Computed values

According to r2SCAN+rVV10, the etch step (*O)3Si(OH) + H2O(g) + H2O(g) → (*O)2Si(OH)2 + *OH + H2O(g) (H2O breaking the Si-O back bond, with a second H2O as the proton's relay) on amorphous SiO2 with 1.4 free OH per nm² (at the Si that starts bonded to O at 1.62, O at 1.63, O at 1.65 and O at 1.66 Å, whose 1.66 Å bond breaks, 1.45 nm² cell) (remark: one patch of a glass that a learned potential made; one site of one small amorphous model; the surface is metastable, as it has a lower form) has a highest occupied level of the slab (before the step, relative to vacuum) of -8.00 eV, a lowest unoccupied level of the slab (before the step, relative to vacuum) of -2.21 eV and a change in the cell's outward dipole (at the transition state, from the surface before the step) of 0.00 e Å.